{"compound": "rhombohedral B2 O6 Pu1 Yb1", "space_group": "R-3, #148", "method": "DFT-r2SCAN", "magnetisation μ_0M [T]": 0.38, "spin polarization of the density of states at the Fermi level [%]": 100}
{"compound": "monoclinic Ag1 La4 Rh1", "space_group": "C2/c, #15", "method": "DFT-r2SCAN", "magnetisation μ_0M [T]": 0.018, "spin polarization of the density of states at the Fermi level [%]": -1}
{"compound": "orthorhombic Al1 Cr1 F5", "space_group": "Immm, #71", "method": "r2SCAN+U", "magnetisation μ_0M [T]": 0.56}
{"compound": "tetragonal Ag1 Pt4", "space_group": "I4/mmm, #139", "method": "DFT-r2SCAN", "magnetisation μ_0M [T]": 0.18, "spin polarization of the density of states at the Fermi level [%]": -21}
{"compound": "monoclinic Pu2 Rb2 Se6 U1", "space_group": "C2/m, #12", "method": "r2SCAN+rVV10", "magnetisation μ_0M [T]": 0.37}
{"compound": "monoclinic Co2 Ni6 Ti1", "space_group": "C2/m, #12", "method": "DFT-r2SCAN", "magnetisation μ_0M [T]": 0.74, "spin polarization of the density of states at the Fermi level [%]": -45}
{"compound": "orthorhombic Np1 O10 Ta3", "space_group": "Fddd, #70", "method": "r2SCAN+U", "magnetisation μ_0M [T]": 0.12}
{"compound": "orthorhombic C1 Sb2 Sc1 Y3", "space_group": "Immm, #71", "method": "DFT-r2SCAN", "magnetisation μ_0M [T]": 0.094, "spin polarization of the density of states at the Fermi level [%]": 25}
{"compound": "orthorhombic Ba7 Sb1 Se5", "space_group": "Cmcm, #63", "method": "r2SCAN+rVV10", "magnetisation μ_0M [T]": 0.023, "spin polarization of the density of states at the Fermi level [%]": 45}
{"compound": "monoclinic Ag4 F1 O1", "space_group": "P2/m, #10", "method": "DFT-r2SCAN", "magnetisation μ_0M [T]": 0.025, "spin polarization of the density of states at the Fermi level [%]": -45}
{"compound": "GdMo2SbO9", "space_group": "C2/c", "method": "DFT-r2SCAN", "magnetisation μ_0M [T]": 0.39}
{"compound": "orthorhombic Al1 Cu1 Zr1", "space_group": "Imma, #74", "method": "DFT-r2SCAN", "magnetisation μ_0M [T]": 0.25, "spin polarization of the density of states at the Fermi level [%]": -3}